First-principles data

ZnAl2SiO6 (P-3m1); PBE+D3(BJ); computed widest gap near the Fermi level: 0.562 eV; computed gap between filled and empty levels: 0.562 eV
ordered ZnS$_{0.6}$Se$_{0.4}$ (R3m), (11-20) facet, slab thickness = 5.8 Å; GGA-PBE; ionization potential: 5.84 eV
RbTlTe (Pnma), (010) facet, slab thickness = 5.1 Å; PET-OMat-S (machine-learned potential); surface energy: 0.13 J/m2
Sn2GeSiO8 (C2), neutral O vacancy (site 1 of 4), 24-atom cell, from the pure elements; SevenNet-l3i5 (machine-learned potential); formation energy: 3.55 eV
Hf3ZrN4 (Pm-3m), C substituting for N (next to 6 Hf), 6.25% C; GGA-PBEsol; density of states within about 0.4 eV of the Fermi level: 0.301 states/eV per atom
rock-salt PbTe (Fm-3m), (001) surface, 9.8 Å film; r²SCAN; electron affinity: 3.63 eV [measured: PbTe (cubic, Fm-3m): electron affinity = 4.6 eV (298 K)]
Si$_{3}$CGe$_{2}$ (P3m1); GGA-PBEsol; density of states within about 0.4 eV of the Fermi level: 0.150 states/eV per atom
Hf$_{2}$Mo$_{2}$CN (Cmmm), (100) facet, slab thickness = 10.4 Å; GGA-PBE; density of states within about 0.2 eV of the Fermi level: 0.787 states/eV per atom
InGaSe2, Cd substituting for In in a sheet, 1 in 9; r2SCAN+rVV10 (remark: doubtful); net spin moment of the cell: 1 μB
ordered Zr$_{0.5}$Ti$_{0.5}$Se$_{0.5}$S$_{2.5}$, freestanding sheet; GGA-PBEsol (remark: doubtful); electron affinity: 5.18 eV
LuNi2B2C (I4/mmm), Al substituting for Ni, 10% Al; GGA-PBEsol; lattice constant a: 3.430 Å; lattice constant c: 10.66 Å; mean distance from the doped site to its 4 nearest neighbours: 2.191 Å; change in volume per atom: 1.708 %
alpha-Al$_{2}$O$_{3}$, neutral O$_{i}$, oxygen-rich, 40 atoms/cell; SevenNet-l3i5 (machine-learned potential); formation energy: 3.66 eV